Calculated properties

Within PBEsol + Landauer transport, C_i at the asymmetric 86° GB (8 -9 1 5)/(4 -3 -1 -15), hcp Ru (site ranked 1 of 84 from the most stable by a learned potential, 0.97 solute atoms per nm²) (remark: the same calculation in r2SCAN missed its lab check on pure metals' clean boundaries) is found to have a specific resistance added to the clean boundary's of 0.009 fΩ m², a specific resistance of 0.825 fΩ m², a mean electron reflection probability (incident from the (8 -9 1 5) grain) of 54.4 %, a mean electron reflection probability (incident from the (4 -3 -1 -15) grain) of 60.3 % and a Landauer conductance per area of 0.6957 ×10¹⁵ S/m².